{"compound": "Ga₃AlN₂As₂", "space_group": "Cmm2", "system": "under biaxial strain of +1% in the (001) plane", "method": "MACE-MPA-0 (machine-learned potential)", "remark": "doubtful: it relaxed to a cell whose proportions differ from the given one's by over 8%", "strain energy [meV atom⁻¹]": 0.842, "average in-plane stress (tensile positive) [GPa]": 0.804}